Task: estimate the r2SCAN meta-GGA result for the (101) face of rhodium manganese antimonide (Rh2MnSb) (I4/mmm, tetragonal) (outermost layer a half layer of Mn, subsurface Rh).
Answer: surface energy 1.53 J/m2

Q: What does r2SCAN meta-GGA give for the (0001) surface of BaHfV2O8 (P-3m1) (ending in half a plane of Ba over O)?
A: The surface energy is 0.54 J/m2.

Q: What does r2SCAN meta-GGA give for the (001) face of tantalum molybdenum carbide (Ta2Mo2C3) (C2/m, monoclinic) (outermost layer Mo, subsurface C)?
A: The surface energy is 2.35 J/m2.

Q: What does r2SCAN meta-GGA give for the (11-2) face of scandium titanium nitride (ScTi5N4) (C2/m, monoclinic) (outermost layer ScTi5N4, subsurface ScTi5N4)?
A: The surface energy is 1.72 J/m2.

Task: estimate the r2SCAN+U result for the (100) face of dysprosium molybdenum oxide (Dy2Mo2O7) (I4_1/a, tetragonal) (outermost layer a half layer of O, subsurface a half layer of DyMo, a half layer of O and DyMoO3).
Answer: surface energy 1.40 J/m2

Q: What does r2SCAN+U give for the (31-1) face of strontium vanadium oxide (Sr2V3O8) (C2/m, monoclinic) (outermost layer O, subsurface O and V)?
A: The surface energy is 0.51 J/m2.

Q: What does r2SCAN meta-GGA give for the (021) surface of Y5Ga3 (C2/m) (ending in Y over Y and Ga)?
A: The surface energy is 1.13 J/m2.

Q: What does r2SCAN meta-GGA give for the (11-1) face of FeSiB (C2/m, monoclinic) (outermost layer Si, subsurface B)?
A: The surface energy is 1.80 J/m2.

Task: estimate the r2SCAN meta-GGA result for the (111) face of Rh-Ga compound RhGa3 (Cmcm, orthorhombic) (outermost layer Ga, subsurface Ga and Ga).
Answer: surface energy 1.05 J/m2

Task: estimate the r2SCAN meta-GGA result for the (010) surface of Tm2Pt (Pnma) (ending in Tm2Pt over Tm2Pt).
Answer: surface energy 1.23 J/m2

Task: estimate the r2SCAN meta-GGA result for the (010) face of barium cobalt sulfide (BaCoS2) (P-1, triclinic) (outermost layer S, subsurface Ba).
Answer: surface energy 0.34 J/m2

Task: estimate the r2SCAN meta-GGA result for the (01-12) face of strontium tin oxide (Sr9Sn3O2) (P-3m1, trigonal) (outermost layer a half layer of Sr, subsurface Sr3Sn3O2).
Answer: surface energy 0.56 J/m2

Task: estimate the r2SCAN+rVV10 result for the (05-54) face of barium gadolinium indium sulfide (Ba3GdInS6) (R-3c, rhombohedral) (outermost layer S, subsurface S and S).
Answer: surface energy 0.83 J/m2

Q: What does r2SCAN+rVV10 give for the (0001) surface of HgAs2 (P-3m1) (ending in half a plane of Hg over As)?
A: The surface energy is 0.36 J/m2.

Q: What does r2SCAN meta-GGA give for the (201) face of copper magnesium oxide (CuMgO2) (Cmme, orthorhombic) (outermost layer O, subsurface Cu2Mg2O2)?
A: The surface energy is 0.94 J/m2.

Task: estimate the r2SCAN+U result for the (100) surface of Fe3Si2O8 (P21/c) (ending in O over FeSiO2).
Answer: surface energy 0.79 J/m2